First-principles data

compound & symmetry & method & remark & result & experiment \\
\hline
Fm-3m PbSe(100) on R-3m Ca2AsI(10-14), fit 2 & - & r2SCAN+rVV10 with HSE06 band edges & - & valence-band offset (film minus the substrate) 0.338 eV; conduction-band offset (film minus the substrate) -1.46 eV & - \\
Im-3m Mo (110) on P6$_{3}$mc PbI$_{2}$ (0001), coincidence cell 2 & - & r2SCAN+rVV10 & this method failed a lab check: work of separation & work of separation W$_{sep}$ 1.14 J/m2 & - \\
P4/nmm SrTiN2(001) on F-43m GaAs(110) & - & r2SCAN+rVV10 with HSE06 band edges & - & valence-band offset (film minus the substrate) -0.750 eV; conduction-band offset (film minus the substrate) -0.139 eV & - \\
Cmcm TiSi$_{2}$ (010) on P6$_{2}$22 NbSi$_{2}$ (10-11) & - & r2SCAN+rVV10 & - & work of separation W$_{sep}$ 3.23 J/m2; shortest film–substrate distance 2.36 Å; Φ(film) − Φ(substrate) -0.294 eV & - \\
P63/mmc C(0001) on P42/mnm GeO2(100) & - & r2SCAN+rVV10 & this method failed a lab check: work of separation & work of separation W$_{sep}$ 0.315 J/m2 & - \\
I4/mmm Pt2Si(100) on P3121 IrGe4(10-10) & - & r2SCAN+rVV10 & - & work of separation W$_{sep}$ 2.62 J/m2; shortest film–substrate distance 2.43 Å; Φ(film) − Φ(substrate) 0.635 eV & - \\
P63/mmc Ti(0001) on I-42d CuBSe2(101), fit 3 & - & r2SCAN+rVV10 with HSE06 band edges & this method failed a lab check: a barrier's change between two metals on one substrate & electron injection barrier 1.31 eV; hole injection barrier 1.03 eV & - \\
R-3m NaInSe$_{2}$ (01-12) on Fd-3m Ge (111), coincidence cell 3 & - & r2SCAN+rVV10 & - & work of separation W$_{sep}$ 1.07 J/m2; shortest film–substrate distance 2.45 Å; potential step due to the interface dipole -0.423 eV & - \\
R-3c Al$_{2}$O$_{3}$ (01-12) on a R-3c Ga$_{2}$O$_{3}$ (10-11) substrate, coincidence cell 3 & - & r2SCAN+rVV10 with HSE06 band edges & - & valence-band offset (film minus the substrate) 0.516 eV; conduction-band offset (film minus the substrate) 4.08 eV & the interface of Al2O3 with Ga2O3: valence band offset = 0.5 eV (Ga2O3's edge is the higher, single crystal, gamma-Al2O3 by PLD, XPS Kraut method); the interface of Ga2O3 with Al2O3: conduction band offset = 1.65 eV (Al2O3's edge is the higher, film on (-201) Ga2O3, XPS) \\
vertical SrFI/HfNI heterostructure of monolayers & - & r2SCAN+rVV10 with HSE06 band edges & this method failed a lab check: barrier for holes & valence-band offset (bottom layer minus the top layer) 2.00 eV & - \\
C2/m AlNbO$_{4}$ (20-1) on a Fd-3m Si (110) substrate, coincidence cell 3 & - & r2SCAN+rVV10 with HSE06 band edges & - & valence-band offset (film minus the substrate) -2.47 eV; conduction-band offset (film minus the substrate) 1.53 eV & - \\
orthorhombic GaIn$_{2}$TlSe$_{4}$ & I222 & r2SCAN & - & net spin moment 0.00 Bohr magnetons per atom & - \\
Pnma Ni$_{2}$Ge (101) on P2$_{1}$/m In$_{6}$S$_{7}$ (001) & - & r2SCAN+rVV10 & this method failed a lab check: work of separation & work of separation W$_{sep}$ 1.48 J/m2 & - \\
Fm-3m KCl (100) on R-3c AlF$_{3}$ (01-12) & - & r2SCAN+rVV10 & - & work of separation W$_{sep}$ 0.326 J/m2; shortest film–substrate distance 2.26 Å; potential step due to the interface dipole -1.90 eV & - \\
F-43m CdS (100) contacted by P4/nmm TaMoN (001) & - & r2SCAN+rVV10 with HSE06 band edges & this method failed a lab check: a barrier's change between two metals on one substrate & electron injection barrier -0.467 eV; hole injection barrier 2.58 eV & - \\
Cmcm NiB(110) on P63/mmc MnTe(0001), fit 3 & - & r2SCAN+rVV10 & this method failed a lab check: work of separation & work of separation W$_{sep}$ 1.56 J/m2 & - \\